Formula, Symmetry, Method, Enthalpy of formation [eV atom⁻¹]
BaS2O7, "C2, monoclinic", HSE06 hybrid DFT, -1.84